Calculated properties

A surface Al atom (bonded to F and 3 O, and to C of the adsorbate; 1.4 Å below the adsorbate-free surface's top heavy atom) beside intact adsorbed AlEt3 on a-Al2O3 with F coverage of 7.2 nm⁻² (surface coverage 0.90 nm⁻²) was studied in HSE06 ΔSCF on r²SCAN+rVV10 geometries (remark: its lab check passed, but had no case like this; one small patch, and a learned potential made the glass; the surface is metastable, as it has a lower form; partly dissociated, with a bond stretched by over 18%; its calibration, in a metal, may not carry over; a bond of the surface opens), where its E_B(Al 2p3/2) (adsorbate-free surface E_vac = 0, calibrated to one experimental line) equals 80.86 eV.